PBEsol run on Al₂TiO₅ (aluminum titanate) [Cmc2₁], under uniaxial strain of +3% in the [010] direction finished: longest distance from Ti to its first shell of neighbours = 2.185 Å, mean transverse strain = -0.732 %
r2SCAN run on Pb₃Ti₂SnO₉ [Pm], (001) in-plane biaxial strain of +1.5% finished: longest distance from Ti to its first shell of neighbours = 2.281 Å, strain normal to the (001) plane = -1.018 %
PBEsol run on HfTi₃O₈ [Cm], (100) in-plane biaxial strain of -2% finished: longest distance from Ti to its first shell of neighbours = 2.332 Å, strain normal to the (100) plane = 2.417 %
PBEsol run on TiTa [Cmmm], -0.8% uniaxial strain along [100] finished: longest distance from Ti to its first shell of neighbours = 2.807 Å, mean transverse strain = 0.331 %